* Mg2ZnN2 (space group #139), (110)-oriented surface, 8.8 Å film: hybrid DFT (HSE06) E_vac − E_CBM 3.05 eV
* Cd4HgSe5 (space group R3m), (11-20) surface, 8.6 Å film: MGGAC E_vac − E_CBM 4.21 eV
* NiCuC4N4, two-dimensional structure: DFT-PBEsol E_vac − E_CBM 5.44 eV
* SrZnO2 (space group R-3m), (11-20) surface, 3.8 Å film: hybrid DFT (HSE06) E_vac − E_CBM 1.94 eV
* BaAgAsTe3 (space group #11), (110)-oriented surface, 11.6 Å film: vdW-DF-cx E_vac − E_CBM 3.32 eV
* Sr2BeP2 (space group #36), (100)-oriented surface, 7.9 Å film: DFT-PBEsol E_vac − E_CBM 3.00 eV
* BiAs3Se6 (space group #11), (010)-oriented surface, 7.7 Å film: HISS+SOC E_vac − E_CBM 4.78 eV
* Ga2AsBi (space group I-42d), (110) surface, 10.6 Å film: HSE12s+SOC E_vac − E_CBM 3.84 eV
* HfSe3, two-dimensional structure: DFT (r2SCAN) E_vac − E_CBM 4.78 eV
* ordered SnSe0.25Te0.75 (space group #13), (110)-oriented surface, 11.1 Å film: DFT (r2SCAN) E_vac − E_CBM 3.65 eV
* CsMnBr3 (space group #194), (10-10)-oriented surface, 6.5 Å film: HISS (remark: not the ground state) E_vac − E_CBM 1.47 eV
* InAl2B2As5 (space group #160), (11-20)-oriented surface, 5.7 Å film: r²SCAN+D3(BJ) E_vac − E_CBM 4.24 eV
* YZnPS (space group R-3m), sheet, 2 layers: rVV10 E_vac − E_CBM 5.33 eV
* LaScO3 (space group #187), (11-20)-oriented surface, 14.8 Å film: mBEEF E_vac − E_CBM 4.03 eV
* RbLiWO4 (space group I-4), (100) surface, 5.8 Å film: hybrid DFT (HSE06) E_vac − E_CBM 1.09 eV
* AgZnGaS3 (space group #8), (010)-oriented surface, 5.7 Å film: hybrid DFT (HSE06) E_vac − E_CBM 3.62 eV
* Bi2S2Se, two-dimensional structure: DFT (r2SCAN) E_vac − E_CBM 5.22 eV
* Sr2Au2PAs (space group #187), (11-20)-oriented surface, 4.4 Å film: TASK E_vac − E_CBM 1.97 eV
* Na2AgCl3 (space group Immm), (001) surface, 11.7 Å film: HSEsol E_vac − E_CBM 2.19 eV
* ordered Mg0.5Cd0.5Te (space group #31), (100)-oriented surface, 11.4 Å film: DFT-PBEsol E_vac − E_CBM 3.61 eV
* H3OBr, neutral Br vacancy (VBr) in a sheet, 35-atom cell: hybrid DFT (HSE06) (remark: doubtful) E_vac − E_CBM 2.87 eV
* Ba2PN3 (space group Cmcm), (110) surface, 10.9 Å film: DFT (r2SCAN) E_vac − E_CBM 1.25 eV
* BaTeI (space group #71), (010)-oriented surface, 13.0 Å film: EV93 E_vac − E_CBM 2.91 eV
* NaLuPo2 (space group R-3m), (11-20) surface, 4.4 Å film: DFT (r2SCAN) E_vac − E_CBM 3.16 eV
* CdZn4Se2Te3 (space group #8), (010)-oriented surface, 4.2 Å film: DFT-PBEsol E_vac − E_CBM 3.26 eV
* AlAsSiS, two-dimensional structure: HSE12s (remark: doubtful) E_vac − E_CBM 3.92 eV
* V2CdBr6, sheet: DFT-PBEsol E_vac − E_CBM 3.57 eV
* HfZrS2Se2 (space group #12), two-dimensional structure, 1 layer: r²SCAN+rVV10 E_vac − E_CBM 5.15 eV
* Ca2CuFeO3S, (100) film, about 8 Å thick, with Al for the outermost Fe: DFT (r2SCAN) (remark: doubtful) E_vac − E_CBM 3.51 eV
* Ga3AlN4 (space group Cm), (010) surface, 4.7 Å film: DFT (LDA) E_vac − E_CBM 4.38 eV
* Pd2Se3, neutral Se-on-Pd antisite (SePd) in a sheet, 20-atom cell: DFT (r2SCAN) E_vac − E_CBM 4.50 eV
* Li3YAs2 (space group #164), (11-20)-oriented surface, 12.6 Å film: HSEsol E_vac − E_CBM 3.02 eV